DFT results

compound	method	Al-Cl separation at the saddle point for the dissociating bond [Å]	magnitude of the imaginary frequency at the transition state in the rigid-slab approximation [cm⁻¹]	transition-state net Bader charge of the adsorbate [e]	zero-point vibrational energy correction to the forward reaction barrier [eV]
the reaction AlClF2* → AlF2* + Cl* on Al/Ru-terminated RuAl(110)	rev-vdW-DF2	2.54	95	-0.21	-0.02
the reaction Al(CH3CH(CH2)CH3)Cl2* → Al(CH3CH(CH2)CH3)Cl* + Cl* on Al/Cu-terminated η2-CuAl(001) (axes b < c < a)	rev-vdW-DF2	4.62	27	-0.69	-0.02